{"compound": "Ti8Si", "space_group": "P6/mmm", "method": "DFT (r2SCAN)", "largest atom-resolved magnetic moment [Bohr magnetons]": 0.46, "saturation magnetization [T]": 0.00, "magnitude of the spin polarization at the Fermi level [%]": 0.00, "FM stabilisation energy against the most favourable competing order [meV per magnetic atom]": -11}
{"compound": "Co5AlSi2", "space_group": "Pbam", "method": "DFT (r2SCAN)", "largest atom-resolved magnetic moment [Bohr magnetons]": 1.28, "saturation magnetization [T]": 0.00, "magnitude of the spin polarization at the Fermi level [%]": 0.00, "FM stabilisation energy against the most favourable competing order [meV per magnetic atom]": -20}
{"compound": "Y5C", "space_group": "C2/m", "method": "DFT (r2SCAN)", "largest atom-resolved magnetic moment [Bohr magnetons]": 0.18, "saturation magnetization [T]": 0.00, "magnitude of the spin polarization at the Fermi level [%]": 0.00, "FM stabilisation energy against the most favourable competing order [meV per magnetic atom]": -11}
{"compound": "BiFe2SbO6", "space_group": "Cm", "method": "r2SCAN+U", "largest atom-resolved magnetic moment [Bohr magnetons]": 3.77, "saturation magnetization [T]": 0.00, "FM stabilisation energy against the most favourable competing order [meV per magnetic atom]": -154}
{"compound": "ScOsO4", "space_group": "P21/c", "method": "DFT (r2SCAN)", "largest atom-resolved magnetic moment [Bohr magnetons]": 1.14, "saturation magnetization [T]": 0.00, "FM stabilisation energy against the most favourable competing order [meV per magnetic atom]": -267}
{"compound": "LiCu3MnTeO6", "space_group": "C2", "method": "r2SCAN+U", "largest atom-resolved magnetic moment [Bohr magnetons]": 4.24, "saturation magnetization [T]": 0.00, "FM stabilisation energy against the most favourable competing order [meV per magnetic atom]": -1}
{"compound": "SrGdMnGeO6", "space_group": "P21", "method": "r2SCAN+U", "largest atom-resolved magnetic moment [Bohr magnetons]": 6.87, "saturation magnetization [T]": 0.31, "FM stabilisation energy against the most favourable competing order [meV per magnetic atom]": -3}
{"compound": "Ag3PdGaO4", "space_group": "P21/m", "method": "DFT (r2SCAN)", "remark": "the magnetic order is undecided", "largest atom-resolved magnetic moment [Bohr magnetons]": 0.35, "saturation magnetization [T]": 0.00, "magnitude of the spin polarization at the Fermi level [%]": 0.00, "FM stabilisation energy against the most favourable competing order [meV per magnetic atom]": -4}
{"compound": "Cu2Fe2WS5", "space_group": "P-1", "method": "r2SCAN+rVV10", "largest atom-resolved magnetic moment [Bohr magnetons]": 3.06, "saturation magnetization [T]": 0.00, "magnitude of the spin polarization at the Fermi level [%]": 0.00, "FM stabilisation energy against the most favourable competing order [meV per magnetic atom]": -103}
{"compound": "Sr5Ti5O13", "space_group": "P-1", "method": "r2SCAN+U", "largest atom-resolved magnetic moment [Bohr magnetons]": 0.69, "saturation magnetization [T]": 0.00, "FM stabilisation energy against the most favourable competing order [meV per magnetic atom]": -7}
{"compound": "ZrTiO3", "space_group": "Ibca", "method": "r2SCAN+U", "largest atom-resolved magnetic moment [Bohr magnetons]": 1.28, "saturation magnetization [T]": 0.00, "FM stabilisation energy against the most favourable competing order [meV per magnetic atom]": -14}
{"compound": "Mn2TiO7", "space_group": "C2221", "method": "DFT (r2SCAN)", "largest atom-resolved magnetic moment [Bohr magnetons]": 2.11, "saturation magnetization [T]": 0.21, "FM stabilisation energy against the most favourable competing order [meV per magnetic atom]": -106}